Co3 Mo3 Ni1 Si4 Zr1 (P1) by r²SCAN => bulk modulus 238 GPa
Al2 Cu1 Ni1 Ta2 (C2/m) by r²SCAN => formation energy -0.39 eV/atom
IrCuGa3 (P3m1), (10-10) surface by r²SCAN => surface energy 1.02 J/m2
Fe1 Hf1 P1 (Pnma) by r²SCAN (remark: the magnetic order is undecided) => largest atomic moment 1.29 μB, magnetisation 0.00 T, size of the spin polarisation at Fermi level 0.00 %, lead of parallel spins over the best other order -3 meV per magnetic atom
Co5 Si3 (P6_3/mcm) by r²SCAN => magnetic moment 0.59 μB/atom
Ti8Co15Si8 (F-43m) by r²SCAN => shear modulus 113 GPa, Young's modulus 287 GPa
YBCO6.5 (Ba4Y2Cu6O13) (Pmmm) by r²SCAN => formation energy -2.09 eV/atom
Ge1 O6 Sn2 (P321) by r²SCAN => shear modulus 108 GPa, Young's modulus 277 GPa
Al1 Be1 Ga4 Ir6 (031) (P2_1) by r²SCAN => surface energy 1.97 J/m2
Al1 Ge2 Li1 N4 (Pc) by r²SCAN => magnetic moment 0.00 μB/atom
VCr2C2H (P-3m1) by PBEsol => volume 7.9 Å³/atom
Be1 Se2 Zn1 (I-42d) by HSE06 with spin-orbit coupling where it matters, averaged at 300 K, over all directions => mean hole mass in HSE06 0.61 mₑ